Relaxed structures from a DFT study of these cases:
- tricarbonyl(trimethylenemethane)ruthenium adsorbed on a full inhibitor layer of butyl(dimethylamino)dimethylsilane (bound by SiMe2(nBu)(NMe2) → SiC8H20N* + ½ H2; 1.3 per nm²) on bare Cu(111)
- the reaction Ru(tmm)(CO)3 → Ru(tmm)(CO)2* + CO* (Ru(tmm)(CO)3 = tricarbonyl(trimethylenemethane)ruthenium) at a full inhibitor layer of butyl(dimethylamino)dimethylsilane (bound by SiMe2(nBu)(NMe2) → SiC8H20N* + ½ H2; 1.3 per nm²) on bare Cu(111)
- tricarbonyl(trimethylenemethane)ruthenium adsorbed on a full inhibitor layer of butyl(dimethylamino)dimethylsilane (bound by SiMe2(nBu)(NMe2) → SiC8H20N* + ½ H2; 1.3 per nm²), less one molecule per cell, on bare Cu(111)
- the reaction Ru(tmm)(CO)3 → Ru(tmm)(CO)2* + CO* (Ru(tmm)(CO)3 = tricarbonyl(trimethylenemethane)ruthenium) at a full inhibitor layer of butyl(dimethylamino)dimethylsilane (bound by SiMe2(nBu)(NMe2) → SiC8H20N* + ½ H2; 1.3 per nm²), less one molecule per cell, on bare Cu(111)

They can include metastable forms and reference structures, such as a clean host or a free molecule. Learned potentials proposed many of the starting structures, and made any amorphous part.

A slab (C16Cu108H40N2Si2), relaxed in r2SCAN+rVV10 with the first 54 atoms held:
168
Lattice="13.0813 0 0 -6.5407 11.3288 0 0 0 25" pbc="T T F"
Cu 2.907 0 6
Cu 7.267 0 6
Cu 11.628 0 6
Cu 0.727 1.259 6
Cu 5.087 1.259 6
Cu 9.448 1.259 6
Cu -1.454 2.518 6
Cu 2.907 2.518 6
Cu 7.267 2.518 6
Cu 0.727 3.776 6
Cu 5.087 3.776 6
Cu 9.448 3.776 6
Cu -1.454 5.035 6
Cu 2.907 5.035 6
Cu 7.267 5.035 6
Cu -3.634 6.294 6
Cu 0.727 6.294 6
Cu 5.087 6.294 6
Cu -1.454 7.553 6
Cu 2.907 7.553 6
Cu 7.267 7.553 6
Cu -3.634 8.811 6
Cu 0.727 8.811 6
Cu 5.087 8.811 6
Cu -5.814 10.07 6
Cu -1.453 10.07 6
Cu 2.907 10.07 6
Cu 1.454 0 8.056
Cu 5.814 0 8.056
Cu 10.174 0 8.056
Cu -0.727 1.259 8.056
Cu 3.634 1.259 8.056
Cu 7.994 1.259 8.056
Cu 1.454 2.518 8.056
Cu 5.814 2.518 8.056
Cu 10.174 2.518 8.056
Cu -0.727 3.776 8.056
Cu 3.634 3.776 8.056
Cu 7.994 3.776 8.056
Cu -2.907 5.035 8.056
Cu 1.454 5.035 8.056
Cu 5.814 5.035 8.056
Cu -0.727 6.294 8.056
Cu 3.634 6.294 8.056
Cu 7.994 6.294 8.056
Cu -2.907 7.553 8.056
Cu 1.454 7.553 8.056
Cu 5.814 7.553 8.056
Cu -5.087 8.811 8.056
Cu -0.727 8.811 8.056
Cu 3.634 8.811 8.056
Cu -2.907 10.07 8.056
Cu 1.454 10.07 8.056
Cu 5.814 10.07 8.056
Cu 2.178 1.24 10.097
Cu 6.511 1.241 10.137
Cu 10.892 1.244 10.089
Cu -0.005 2.514 10.087
Cu 4.365 2.487 10.121
Cu 8.713 2.501 10.088
Cu -2.171 3.783 10.119
Cu 2.17 3.772 10.092
Cu 6.543 3.76 10.091
Cu -0.011 5.033 10.092
Cu 4.356 5.023 10.084
Cu 8.729 5.039 10.14
Cu -2.199 6.268 10.14
Cu 2.154 6.284 10.121
Cu 6.531 6.277 10.093
Cu 0.002 7.531 10.09
Cu 4.354 7.536 10.095
Cu 8.724 7.508 10.121
Cu -2.187 8.816 10.087
Cu 2.182 8.799 10.089
Cu 6.536 8.791 10.086
Cu 4.357 10.05 10.097
Cu -4.369 10.07 10.092
Cu -0.01 10.061 10.101
Cu -2.186 11.323 10.097
Cu 2.172 11.312 10.09
Cu 6.528 11.314 10.087
Cu 0.707 1.231 12.112
Cu 9.442 1.231 12.129
Cu 2.871 2.532 12.104
Cu 7.254 2.5 12.138
Cu 11.622 2.464 12.102
Cu 0.724 3.748 12.123
Cu 9.44 3.735 12.107
Cu 5.083 3.76 12.116
Cu 2.92 5.029 12.118
Cu 7.249 5.016 12.122
Cu 5.08 6.273 12.136
Cu 2.899 7.535 12.138
Cu 7.242 7.53 12.123
Cu -1.449 7.594 12.061
Cu -3.672 8.783 12.07
Cu 0.743 8.804 12.122
Cu 5.075 8.784 12.139
Cu 2.911 10.044 12.136
Cu 7.241 10.045 12.12
Cu -1.441 10.07 12.147
Cu -3.656 11.313 12.146
Cu 0.761 11.311 12.129
Cu 5.073 11.296 12.131
Cu -1.415 5.006 12.207
Cu 0.71 6.278 12.199
Cu 5.049 1.22 12.291
Cu -3.613 6.264 12.354
C 4.289 0.038 13.866
C -0.45 5.358 13.984
H -3.313 11.053 14.041
H -1.677 10.456 14.143
H 0.067 6.301 14.241
H 0.213 4.556 14.346
H -0.85 2.471 14.501
H 7.358 2.833 14.48
H 9.852 3.206 14.473
H -3.73 8.411 14.497
H 2.557 2.299 14.572
H 3.882 3.426 14.58
N -3.283 6.342 14.567
H -2 8.034 14.587
H 7.686 0.392 14.793
H 8.207 4.977 14.839
H 12.906 0.072 14.884
H 10.49 0.761 14.873
H 7.735 6.678 14.856
C -2.99 7.737 14.949
Si -1.936 5.253 15.106
C 3.392 2.66 15.198
C 8.505 5.969 15.175
C 10.508 3.502 15.307
H 6.009 3.627 15.312
Si 4.501 1.156 15.376
C 11.641 2.48 15.433
C 6.757 2.842 15.416
C 7.137 0.504 15.747
C 11.158 1.059 15.694
N 6.153 1.565 15.674
C 12.308 0.068 15.803
H -3.025 7.871 16.039
H 5.41 10.376 15.952
H 0.126 10.873 15.973
H -0.739 2.777 16.225
H 7.444 3.12 16.229
H 9.883 3.471 16.209
H 2.05 4.03 16.186
H 8.555 5.982 16.274
H 7.879 0.711 16.528
C 2.822 3.301 16.465
H -0.111 0.323 16.636
H 10.553 1.041 16.608
H 4.361 4.775 16.71
H -3.688 11.138 16.658
C 3.889 0.12 16.819
C -1.416 5.823 16.821
H -0.9 6.785 16.806
H -2.057 10.54 16.946
H 2.315 2.541 17.071
H -0.719 5.09 17.237
C 3.871 4.005 17.317
H -2.259 5.9 17.514
H 4.655 3.291 17.595
H 3.933 0.677 17.758
H 2.519 5.383 18.301
C 3.273 4.638 18.565
H 2.787 3.886 19.191
H 4.033 5.135 19.17

A slab (C23Cu108H46N2O3RuSi2), relaxed in r2SCAN+rVV10 with the first 54 atoms held:
185
Lattice="13.0813 0 0 -6.5407 11.3288 0 0 0 27.5" pbc="T T F"
Cu 2.907 0 6
Cu 7.267 0 6
Cu 11.628 0 6
Cu 0.727 1.259 6
Cu 5.087 1.259 6
Cu 9.448 1.259 6
Cu -1.454 2.518 6
Cu 2.907 2.518 6
Cu 7.267 2.518 6
Cu 0.727 3.776 6
Cu 5.087 3.776 6
Cu 9.448 3.776 6
Cu -1.454 5.035 6
Cu 2.907 5.035 6
Cu 7.267 5.035 6
Cu -3.634 6.294 6
Cu 0.727 6.294 6
Cu 5.087 6.294 6
Cu -1.454 7.553 6
Cu 2.907 7.553 6
Cu 7.267 7.553 6
Cu -3.634 8.811 6
Cu 0.727 8.811 6
Cu 5.087 8.811 6
Cu -5.814 10.07 6
Cu -1.453 10.07 6
Cu 2.907 10.07 6
Cu 1.454 0 8.055
Cu 5.814 0 8.055
Cu 10.174 0 8.055
Cu -0.727 1.259 8.055
Cu 3.634 1.259 8.055
Cu 7.994 1.259 8.055
Cu 1.454 2.518 8.055
Cu 5.814 2.518 8.055
Cu 10.174 2.518 8.055
Cu -0.727 3.776 8.055
Cu 3.634 3.776 8.055
Cu 7.994 3.776 8.055
Cu -2.907 5.035 8.055
Cu 1.454 5.035 8.055
Cu 5.814 5.035 8.055
Cu -0.727 6.294 8.055
Cu 3.634 6.294 8.055
Cu 7.994 6.294 8.055
Cu -2.907 7.553 8.055
Cu 1.454 7.553 8.055
Cu 5.814 7.553 8.055
Cu -5.087 8.811 8.055
Cu -0.727 8.811 8.055
Cu 3.634 8.811 8.055
Cu -2.907 10.07 8.055
Cu 1.454 10.07 8.055
Cu 5.814 10.07 8.055
Cu 2.175 1.241 10.086
Cu 6.527 1.234 10.143
Cu 10.893 1.222 10.106
Cu -0.006 2.487 10.096
Cu 4.37 2.493 10.101
Cu 8.716 2.501 10.073
Cu 2.179 3.777 10.073
Cu 6.535 3.772 10.075
Cu 10.897 3.777 10.108
Cu -0.025 5.017 10.067
Cu 4.363 5.047 10.122
Cu 8.716 5.044 10.127
Cu -2.211 6.272 10.121
Cu 2.164 6.292 10.132
Cu 6.5 6.287 10.109
Cu 0.001 7.538 10.071
Cu 4.341 7.529 10.12
Cu 8.708 7.509 10.105
Cu -2.168 8.792 10.089
Cu 2.198 8.786 10.104
Cu 6.552 8.828 10.09
Cu -4.369 10.071 10.076
Cu 0.004 10.082 10.118
Cu 4.355 10.075 10.116
Cu -2.184 11.319 10.061
Cu 6.497 11.317 10.131
Cu 2.152 11.298 10.158
Cu -3.655 8.765 12.029
Cu 0.756 1.256 12.139
Cu 9.429 1.275 12.102
Cu 2.904 2.546 12.087
Cu 7.248 2.545 12.09
Cu 11.619 2.506 12.092
Cu 0.73 3.726 12.083
Cu 5.085 3.769 12.113
Cu 9.419 3.757 12.101
Cu 2.905 5.003 12.125
Cu 7.229 5.029 12.115
Cu 0.695 6.219 12.102
Cu -1.445 7.527 12.101
Cu 7.237 7.552 12.091
Cu 0.717 8.827 12.069
Cu 5.107 8.804 12.058
Cu -1.46 10.038 12.099
Cu -3.596 11.325 12.093
Cu 5.045 1.222 12.198
Cu -1.482 4.998 12.188
Cu 2.903 10.01 12.195
Cu -5.772 10.111 12.164
Cu 7.278 0.047 12.332
Cu 11.533 0 12.293
Cu 5.07 6.311 12.331
Cu 9.398 6.28 12.333
Cu 2.813 7.503 12.257
C -0.847 6.058 13.813
C -2.154 11.211 13.8
H -0.78 7.162 13.961
H -1.843 10.154 13.981
C -5.711 11.192 14.011
H 0.944 0.953 14.15
H 0.129 5.715 14.177
H -3.186 11.235 14.178
H -4.197 8.505 14.345
C 11.508 0.243 14.403
H 2.952 2.22 14.445
C 2.424 7.459 14.447
Ru 4.228 8.106 14.355
C 6.069 10.708 14.409
H 11.695 1.307 14.516
H 5.243 3.166 14.535
H -4.889 10.665 14.488
N 7.092 0.471 14.624
N -3.559 6.506 14.598
H 6.902 8.761 14.563
H 8.975 1.415 14.693
H 7.599 2.522 14.675
H 10.122 3.378 14.685
H 7.439 6.548 14.696
H -2.481 8.325 14.722
H 2.045 10.319 14.704
H 8.128 4.937 14.846
H 4.031 11.209 14.804
H 0.813 3.486 14.881
H 3.019 4.607 14.896
C 5.034 6.507 14.911
C -3.474 7.934 14.942
C 6.019 9.304 14.896
H 0.411 9.705 14.904
Si 5.389 0.73 15.103
C 7.959 1.567 15.068
Si -2.079 5.656 15.138
C 8.262 5.982 15.131
O 1.455 7.236 15.056
C 1.075 10.534 15.16
C 4.892 2.512 15.344
C 3.362 2.558 15.414
H -1.368 3.4 15.387
C 10.713 3.841 15.486
O 5.376 5.607 15.56
C 2.757 3.92 15.71
C 1.247 3.828 15.831
H -3.69 8.109 16.005
C 3.756 8.931 15.974
H 6.065 9.342 15.99
H 0.808 4.797 16.071
H 8.002 1.624 16.166
H 2.991 1.842 16.16
H 8.201 6.072 16.226
H 1.201 10.568 16.249
H 5.326 2.91 16.269
H 10.255 1.356 16.605
H 0.949 3.116 16.607
H 3.195 4.339 16.621
H -1.061 7.431 16.575
C -1.524 6.458 16.748
H -1.306 10.117 16.694
C -1.432 11.2 16.753
C 10.147 3.498 16.873
H 9.056 3.6 16.862
O 3.512 9.355 17.019
H 4.092 0.064 17.105
H -0.779 5.835 17.249
H 11.616 2.044 17.45
C 10.525 2.1 17.358
H -2.352 6.596 17.449
H 5.793 0.243 17.521
H 10.5 4.216 17.62
H 8.782 1.774 18.605
C 9.873 1.743 18.686
H 10.152 0.74 19.011
H 10.16 2.447 19.47

A slab (C15Cu108H26NO3RuSi), relaxed in r2SCAN+rVV10 with the first 54 atoms held:
155
Lattice="13.0813 0 0 -6.5407 11.3288 0 0 0 25" pbc="T T F"
Cu 2.907 0 6
Cu 7.267 0 6
Cu 11.628 0 6
Cu 0.727 1.259 6
Cu 5.087 1.259 6
Cu 9.448 1.259 6
Cu -1.454 2.518 6
Cu 2.907 2.518 6
Cu 7.267 2.518 6
Cu 0.727 3.776 6
Cu 5.087 3.776 6
Cu 9.448 3.776 6
Cu -1.454 5.035 6
Cu 2.907 5.035 6
Cu 7.267 5.035 6
Cu -3.634 6.294 6
Cu 0.727 6.294 6
Cu 5.087 6.294 6
Cu -1.454 7.553 6
Cu 2.907 7.553 6
Cu 7.267 7.553 6
Cu -3.634 8.811 6
Cu 0.727 8.811 6
Cu 5.087 8.811 6
Cu -5.814 10.07 6
Cu -1.453 10.07 6
Cu 2.907 10.07 6
Cu 1.454 0 8.056
Cu 5.814 0 8.056
Cu 10.174 0 8.056
Cu -0.727 1.259 8.056
Cu 3.634 1.259 8.056
Cu 7.994 1.259 8.056
Cu 1.454 2.518 8.056
Cu 5.814 2.518 8.056
Cu 10.174 2.518 8.056
Cu -0.727 3.776 8.056
Cu 3.634 3.776 8.056
Cu 7.994 3.776 8.056
Cu -2.907 5.035 8.056
Cu 1.454 5.035 8.056
Cu 5.814 5.035 8.056
Cu -0.727 6.294 8.056
Cu 3.634 6.294 8.056
Cu 7.994 6.294 8.056
Cu -2.907 7.553 8.056
Cu 1.454 7.553 8.056
Cu 5.814 7.553 8.056
Cu -5.087 8.811 8.056
Cu -0.727 8.811 8.056
Cu 3.634 8.811 8.056
Cu -2.907 10.07 8.056
Cu 1.454 10.07 8.056
Cu 5.814 10.07 8.056
Cu 4.359 0.008 10.112
Cu 6.515 1.249 10.113
Cu 10.891 1.243 10.08
Cu 2.186 1.264 10.108
Cu -0.005 2.508 10.083
Cu 8.711 2.508 10.081
Cu 2.182 3.747 10.118
Cu -2.172 3.781 10.114
Cu 6.516 3.764 10.106
Cu -0.011 5.029 10.085
Cu 4.364 5.003 10.112
Cu 8.736 5.042 10.12
Cu -2.199 6.264 10.139
Cu 2.158 6.273 10.112
Cu 6.534 6.283 10.085
Cu -0.007 7.525 10.08
Cu 4.351 7.538 10.089
Cu 8.735 7.516 10.127
Cu -2.181 8.82 10.094
Cu 2.183 8.8 10.074
Cu 6.538 8.798 10.085
Cu -4.369 10.065 10.078
Cu -0.005 10.058 10.083
Cu 4.358 10.056 10.081
Cu 2.154 11.313 10.107
Cu 6.532 11.311 10.081
Cu 4.361 2.494 10.198
Cu 7.27 0.001 12.148
Cu 0.684 1.221 12.098
Cu 9.44 1.234 12.109
Cu 7.285 2.533 12.105
Cu 11.607 2.468 12.095
Cu 0.703 3.749 12.094
Cu 9.441 3.753 12.103
Cu 2.886 5.034 12.102
Cu 7.28 5.042 12.085
Cu 5.085 6.309 12.105
Cu 2.899 7.536 12.129
Cu -1.451 7.587 12.061
Cu 7.251 7.563 12.105
Cu -3.655 8.833 12.093
Cu 0.758 8.764 12.068
Cu 5.073 8.8 12.125
Cu 2.906 10.042 12.111
Cu -1.465 10.078 12.14
Cu 7.245 10.053 12.127
Cu -3.682 11.312 12.111
Cu 5.072 11.297 12.117
Cu -1.431 5.008 12.215
Cu 0.702 6.27 12.186
Cu 5.094 1.237 12.321
Cu 2.868 2.481 12.288
Cu 5.106 3.78 12.276
Cu -3.626 6.303 12.346
C -0.549 11.101 13.889
C -0.671 5.299 14.062
H -1.01 10.115 14.089
H 0.533 10.952 14.081
C 2.363 2.618 14.345
H 9.411 3.375 14.33
C 4.912 4.485 14.252
H -0.134 6.229 14.314
H -0.033 4.481 14.42
H 11.681 2.335 14.48
N -3.437 6.423 14.543
H -3.709 8.524 14.479
H 9.68 0.885 14.619
Ru 4.297 2.658 14.616
O 5.218 5.544 14.649
H -2.02 7.999 14.621
H 7.601 6.923 14.739
H 7.174 2.064 14.839
O 1.287 2.53 14.79
H 7.935 5.19 14.767
H 5.426 11.172 14.769
C 5.487 0.718 14.9
C -3.043 7.786 14.947
H -3.034 11.199 15.017
Si -2.2 5.23 15.118
C 8.301 6.162 15.098
C 10.051 3.553 15.213
C 6.248 1.835 15.364
C 11.02 2.382 15.362
C 4.185 0.59 15.469
C 10.319 1.038 15.506
C 4.752 11.207 15.633
H 4.235 10.245 15.681
H -3.102 7.913 16.036
H 9.362 3.574 16.069
H -1.39 2.54 16.215
H 8.304 6.19 16.197
H 9.64 1.068 16.367
H 6.272 2.039 16.428
C 3.979 3.274 16.366
H 4.067 0.716 16.539
H 5.372 11.309 16.528
C -1.739 5.695 16.879
H -1.149 6.612 16.932
H -1.126 4.895 17.303
O 3.764 3.681 17.415
H -2.614 5.813 17.525

A slab (C15Cu108H26NO3RuSi), relaxed in r2SCAN+rVV10 with the first 54 atoms held:
155
Lattice="13.0813 0 0 -6.5407 11.3288 0 0 0 25" pbc="T T F"
Cu 2.907 0 6
Cu 7.267 0 6
Cu 11.628 0 6
Cu 0.727 1.259 6
Cu 5.087 1.259 6
Cu 9.448 1.259 6
Cu -1.454 2.518 6
Cu 2.907 2.518 6
Cu 7.267 2.518 6
Cu 0.727 3.776 6
Cu 5.087 3.776 6
Cu 9.448 3.776 6
Cu -1.454 5.035 6
Cu 2.907 5.035 6
Cu 7.267 5.035 6
Cu -3.634 6.294 6
Cu 0.727 6.294 6
Cu 5.087 6.294 6
Cu -1.454 7.553 6
Cu 2.907 7.553 6
Cu 7.267 7.553 6
Cu -3.634 8.811 6
Cu 0.727 8.811 6
Cu 5.087 8.811 6
Cu -5.814 10.07 6
Cu -1.453 10.07 6
Cu 2.907 10.07 6
Cu 1.454 0 8.056
Cu 5.814 0 8.056
Cu 10.174 0 8.056
Cu -0.727 1.259 8.056
Cu 3.634 1.259 8.056
Cu 7.994 1.259 8.056
Cu 1.454 2.518 8.056
Cu 5.814 2.518 8.056
Cu 10.174 2.518 8.056
Cu -0.727 3.776 8.056
Cu 3.634 3.776 8.056
Cu 7.994 3.776 8.056
Cu -2.907 5.035 8.056
Cu 1.454 5.035 8.056
Cu 5.814 5.035 8.056
Cu -0.727 6.294 8.056
Cu 3.634 6.294 8.056
Cu 7.994 6.294 8.056
Cu -2.907 7.553 8.056
Cu 1.454 7.553 8.056
Cu 5.814 7.553 8.056
Cu -5.087 8.811 8.056
Cu -0.727 8.811 8.056
Cu 3.634 8.811 8.056
Cu -2.907 10.07 8.056
Cu 1.454 10.07 8.056
Cu 5.814 10.07 8.056
Cu 4.359 0.008 10.112
Cu 6.515 1.248 10.113
Cu 10.891 1.244 10.081
Cu 2.186 1.264 10.109
Cu -0.005 2.507 10.082
Cu 8.711 2.508 10.081
Cu 2.183 3.747 10.116
Cu -2.172 3.782 10.117
Cu 6.515 3.764 10.106
Cu -0.012 5.029 10.087
Cu 4.364 5.003 10.112
Cu 8.735 5.041 10.121
Cu -2.2 6.264 10.14
Cu 2.158 6.273 10.112
Cu 6.534 6.283 10.084
Cu -0.008 7.525 10.08
Cu 4.35 7.538 10.088
Cu 8.735 7.516 10.127
Cu -2.181 8.819 10.095
Cu 2.183 8.8 10.074
Cu 6.538 8.799 10.084
Cu -4.369 10.065 10.078
Cu -0.006 10.058 10.083
Cu 4.358 10.056 10.081
Cu 2.154 11.313 10.107
Cu 6.531 11.311 10.081
Cu 4.361 2.493 10.197
Cu 7.269 0 12.148
Cu 0.684 1.22 12.098
Cu 9.44 1.235 12.109
Cu 7.284 2.533 12.105
Cu 11.609 2.47 12.096
Cu 0.706 3.746 12.089
Cu 9.441 3.753 12.103
Cu 2.885 5.033 12.101
Cu 7.277 5.041 12.084
Cu 5.084 6.308 12.104
Cu 2.898 7.535 12.129
Cu -1.452 7.585 12.063
Cu 7.247 7.563 12.102
Cu -3.655 8.833 12.092
Cu 0.758 8.763 12.066
Cu 5.071 8.8 12.124
Cu 2.905 10.043 12.111
Cu -1.465 10.078 12.14
Cu 7.244 10.053 12.127
Cu -3.683 11.313 12.112
Cu 5.071 11.297 12.117
Cu -1.43 5.01 12.221
Cu 0.703 6.269 12.186
Cu 5.092 1.236 12.32
Cu 2.869 2.48 12.289
Cu 5.104 3.779 12.279
Cu -3.631 6.304 12.345
C -0.549 11.097 13.886
C -0.698 5.338 14.073
H -1.009 10.11 14.086
H 0.533 10.947 14.079
H 9.404 3.379 14.327
C 4.905 4.485 14.256
H -0.181 6.281 14.318
C 2.37 2.641 14.354
H -0.042 4.536 14.436
H 11.682 2.366 14.474
N -3.473 6.431 14.541
H -3.765 8.528 14.474
H 9.698 0.891 14.622
Ru 4.302 2.655 14.62
O 5.2 5.548 14.649
H -2.073 8.021 14.634
H 7.559 6.909 14.72
H 7.179 2.053 14.839
O 1.29 2.577 14.794
H 7.912 5.179 14.752
H 5.459 11.209 14.753
C 5.489 0.712 14.9
C -3.096 7.798 14.949
H -3.033 11.193 15.017
Si -2.229 5.249 15.123
C 8.264 6.155 15.085
C 10.04 3.563 15.212
C 6.254 1.825 15.366
C 11.024 2.404 15.359
C 4.187 0.583 15.469
C 10.341 1.051 15.504
C 4.789 11.232 15.622
H 4.287 10.264 15.671
H -3.169 7.924 16.037
H 9.349 3.573 16.067
H -1.385 2.57 16.209
H 8.258 6.184 16.184
H 9.668 1.07 16.37
H 6.281 2.025 16.431
C 4.003 3.262 16.378
H 11.955 0.011 16.513
H 4.068 0.709 16.538
C -1.79 5.718 16.889
H -1.211 6.641 16.948
H -1.174 4.923 17.318
O 3.805 3.665 17.431
H -2.672 5.825 17.526

A slab (C15Cu108H26NO3RuSi), relaxed in r2SCAN+rVV10 with the first 54 atoms held:
155
Lattice="13.0813 0 0 -6.5407 11.3288 0 0 0 25" pbc="T T F"
Cu 2.907 0 6
Cu 7.267 0 6
Cu 11.628 0 6
Cu 0.727 1.259 6
Cu 5.087 1.259 6
Cu 9.448 1.259 6
Cu -1.454 2.518 6
Cu 2.907 2.518 6
Cu 7.267 2.518 6
Cu 0.727 3.776 6
Cu 5.087 3.776 6
Cu 9.448 3.776 6
Cu -1.454 5.035 6
Cu 2.907 5.035 6
Cu 7.267 5.035 6
Cu -3.634 6.294 6
Cu 0.727 6.294 6
Cu 5.087 6.294 6
Cu -1.454 7.553 6
Cu 2.907 7.553 6
Cu 7.267 7.553 6
Cu -3.634 8.811 6
Cu 0.727 8.811 6
Cu 5.087 8.811 6
Cu -5.814 10.07 6
Cu -1.453 10.07 6
Cu 2.907 10.07 6
Cu 1.454 0 8.056
Cu 5.814 0 8.056
Cu 10.174 0 8.056
Cu -0.727 1.259 8.056
Cu 3.634 1.259 8.056
Cu 7.994 1.259 8.056
Cu 1.454 2.518 8.056
Cu 5.814 2.518 8.056
Cu 10.174 2.518 8.056
Cu -0.727 3.776 8.056
Cu 3.634 3.776 8.056
Cu 7.994 3.776 8.056
Cu -2.907 5.035 8.056
Cu 1.454 5.035 8.056
Cu 5.814 5.035 8.056
Cu -0.727 6.294 8.056
Cu 3.634 6.294 8.056
Cu 7.994 6.294 8.056
Cu -2.907 7.553 8.056
Cu 1.454 7.553 8.056
Cu 5.814 7.553 8.056
Cu -5.087 8.811 8.056
Cu -0.727 8.811 8.056
Cu 3.634 8.811 8.056
Cu -2.907 10.07 8.056
Cu 1.454 10.07 8.056
Cu 5.814 10.07 8.056
Cu 2.191 1.246 10.126
Cu 6.555 1.233 10.079
Cu 10.888 1.239 10.081
Cu 0 2.512 10.092
Cu 4.344 2.533 10.089
Cu 8.723 2.502 10.076
Cu 2.169 3.74 10.145
Cu -2.177 3.781 10.107
Cu 6.531 3.759 10.097
Cu -0.004 5.028 10.086
Cu 4.355 5.017 10.092
Cu -2.199 6.263 10.136
Cu 2.15 6.279 10.104
Cu 6.53 6.27 10.088
Cu -0.002 7.536 10.09
Cu 4.357 7.518 10.105
Cu 8.73 7.514 10.122
Cu -2.186 8.811 10.078
Cu 2.173 8.801 10.085
Cu 6.533 8.789 10.082
Cu -4.371 10.076 10.111
Cu -0.008 10.082 10.123
Cu 4.347 10.051 10.087
Cu -2.205 11.322 10.09
Cu 2.14 11.31 10.136
Cu 6.535 11.315 10.086
Cu 8.706 5.043 10.166
Cu 5.135 1.28 12.001
Cu 0.697 1.238 12.102
Cu 9.447 1.224 12.116
Cu 7.303 2.495 12.092
Cu 11.613 2.458 12.094
Cu 9.445 3.735 12.11
Cu 2.889 5.042 12.099
Cu 2.884 7.54 12.127
Cu 7.264 7.54 12.11
Cu -1.454 7.598 12.058
Cu -3.653 8.788 12.086
Cu 0.73 8.797 12.11
Cu 5.066 8.784 12.128
Cu 2.902 10.041 12.119
Cu 7.226 10.034 12.107
Cu -1.476 10.081 12.127
Cu 5.073 11.288 12.115
Cu 0.706 3.752 12.153
Cu 5.082 3.757 12.192
Cu -1.422 4.992 12.181
Cu 7.252 5.012 12.211
Cu 0.696 6.28 12.184
Cu 5.065 6.295 12.187
Cu -3.68 11.274 12.236
Cu 2.921 2.503 12.278
Cu -3.594 6.26 12.362
Cu 0.686 11.309 12.385
C 5.761 5.079 13.589
C -0.371 5.163 13.933
H 0.207 6.065 14.219
Ru 4.096 0.999 14.259
H 0.248 4.322 14.29
H 9.752 3.255 14.389
C 0.587 11.218 14.442
H -1.015 2.247 14.506
C 3.129 2.575 14.527
H -1.73 7.911 14.508
H -3.432 8.408 14.51
C -3.932 11.176 14.475
H 8.074 0.404 14.609
H 10.079 0.814 14.602
N -3.131 6.315 14.559
H 6.532 2.562 14.737
H 0.692 10.156 14.664
O 5.7 5.049 14.761
H 5.762 11.037 14.768
H 8.282 5.067 14.941
H 7.923 6.797 14.897
C -2.721 7.685 14.919
O -4.743 10.556 15.035
O 2.576 3.44 15.084
Si -1.855 5.135 15.074
C 6.068 0.508 15.238
C 10.421 3.454 15.244
C 8.655 6.051 15.219
C 5.854 1.915 15.286
C 11.4 2.289 15.386
C 10.691 0.947 15.508
C 5.099 11.098 15.638
H -1.512 10 15.732
H 4.559 10.151 15.702
C -1.523 11.08 15.826
H -2.692 7.819 16.009
H 9.766 3.488 16.125
H -1.02 2.441 16.249
H 5.421 2.355 16.179
H 8.742 6.108 16.313
H 9.991 0.979 16.351
H 5.735 11.19 16.522
H 4.527 0.136 16.714
C -1.268 5.64 16.784
H -0.691 6.567 16.774
H -0.611 4.857 17.171
H -2.092 5.758 17.493
